When SrGaGeH in P3m1 is calculated with HSE06, the cell volume per atom is 19 A^3/atom.

We ran r2SCAN+rVV10 on Rb2CdCr2O8·2H2O in P-1 and found that its cell volume per atom is 13 A^3/atom.

When orthorhombic H2 K1 Nb1 O4 in Ama2, no. 40 is calculated with r²SCAN, the cell volume per atom is 11 A^3/atom.

We ran GGA-PBE on AuGeAs in P213 and found that its cell volume per atom is 20 A^3/atom.

We ran r²SCAN on trigonal sodium bismuth tetrafluoride in P3, no. 143 and found that its cell volume per atom is 13 A^3/atom.

When triclinic Be2 P2 S6 in P1̄, no. 2 is calculated with r2SCAN+rVV10, the cell volume per atom is 19 A^3/atom.

When trigonal Cs2 Ge5 Lu3 Zn5 in P3m1, no. 156 is calculated with r²SCAN, the cell volume per atom is 24 A^3/atom.

When cubic B1 F6 Na3 in Fm3̄m, no. 225 is calculated with r2SCAN+rVV10, the cell volume per atom is 10 A^3/atom.

When PaIrPt2 in P4/mmm is calculated with r²SCAN, the cell volume per atom is 17 A^3/atom.

When tetragonal Al1 Sc1 Te1 in P4/nmm, no. 129 is calculated with GGA-PBEsol, the cell volume per atom is 22 A^3/atom.

When orthorhombic Br1 Cu1 Se2 Si1 in Pmn2₁, no. 31 is calculated with r2SCAN+D4, the cell volume per atom is 24 A^3/atom.

When monoclinic Cl1 P1 S1 in Cc, no. 9 is calculated with rev-vdW-DF2, the cell volume per atom is 27 A^3/atom.